First-principles data

According to transition-state theory on RPBE//r²SCAN+rVV10, the reaction O-Ta(NMe2)4* + NH2 → O-Ta(NMe2)3(NMeCH2)* + NH3 (hydrogen abstraction by a radical; following O-H* + Ta(NMe2)5 → O-Ta(NMe2)4* + HNMe2; the grafted Ta is bonded to one O of the surface) on α-cristobalite SiO2(101) with 4.9 single silanols per nm² (1.63 nm² cell) (remark: not checked against measurements; depends by tenths of an eV on whether the radical is hydrogen-bonded; depends on whether the radical takes a hydrogen bond) has a decadic logarithm of the rate of passage over the barrier (s⁻¹ per empty site) starting from gas at 1 Torr and 100 °C of 4.0, a decadic logarithm of the rate of passage over the barrier (s⁻¹ per empty site) starting from gas at 1 Torr and 200 °C of 3.9, a decadic logarithm of the rate of passage over the barrier (s⁻¹ per empty site) starting from gas at 1 Torr and 300 °C of 3.9 and a decadic logarithm of the rate of passage over the barrier (s⁻¹ per empty site) starting from gas at 1 Torr and 400 °C of 3.9.

According to transition-state theory on RPBE//r²SCAN+rVV10, the reaction O-H* + AlMe3 → O-AlMe2* + CH4 (first ligand exchange) on GaAs(110) fully covered by OH on the top Ga sites and H on the top As sites, one per site (slab model with a 1.35 nm² lateral cell) (remark: r2SCAN+rVV10 missed its lab check on barriers) has a decadic logarithm of the rate per available site in 1/s, from the gas phase over the barrier, at 1 Torr and 300 °C of -3.1, a decadic logarithm of the rate per available site in 1/s, from the gas phase over the barrier, at 1 Torr and 400 °C of -2.8, a common logarithm of the rate constant in s⁻¹ for the adsorbed reactant to cross the barrier at 100 °C of 5.4, a common logarithm of the rate constant in s⁻¹ for the adsorbed reactant to cross the barrier at 200 °C of 7.0, a common logarithm of the rate constant in s⁻¹ for the adsorbed reactant to cross the barrier at 300 °C of 8.1 and a common logarithm of the rate constant in s⁻¹ for the adsorbed reactant to cross the barrier at 400 °C of 8.9.

At the transition-state theory on rev-vdW-DF2//r²SCAN+rVV10 level, the reaction Si-H* + BMe3 → Si-BMe2* + CH4 (ligand exchange on a hydrogen-ended surface) on Si(100)-(2×1) with a monolayer of hydrogen (one H on every dimerized Si) (simulation box cross-sectional area: 1.18 nm2) (remark: not checked against measurements) shows a decadic logarithm of the rate of passage over the barrier (s⁻¹ per empty site) starting from gas at 1 Torr and 100 °C of -9.4, a decadic logarithm of the rate of passage over the barrier (s⁻¹ per empty site) starting from gas at 1 Torr and 200 °C of -7.4, a decadic logarithm of the rate of passage over the barrier (s⁻¹ per empty site) starting from gas at 1 Torr and 300 °C of -6.1, a decadic logarithm of the rate of passage over the barrier (s⁻¹ per empty site) starting from gas at 1 Torr and 400 °C of -5.2, a lg(k/s⁻¹) for passage over the barrier from the adsorbed state at 100 °C of -2.3 and a lg(k/s⁻¹) for passage over the barrier from the adsorbed state at 200 °C of 0.4.

At the transition-state theory on r²SCAN+rVV10 level, the etch step SF4(g) → F (on 1 Ge) + SF3 (on 1 Ge) (SF4 breaking its S-F bond) on bare Ge(111), with adatoms and rest atoms (2×2) (1.66 nm² cell) (remark: not checked against measurements) shows a log base 10 of the number of barrier crossings per second per open site from the gas at 250 °C and 1 Torr of 4.7, a log base 10 of the number of barrier crossings per second per open site from the gas at 600 °C and 1 Torr of 3.5, a log10 of the rate constant in s⁻¹ for passage from the adsorbed state through the TS at 25 °C of 11.3, a log10 of the rate constant in s⁻¹ for passage from the adsorbed state through the TS at 250 °C of 11.8 and a log10 of the rate constant in s⁻¹ for passage from the adsorbed state through the TS at 600 °C of 12.0.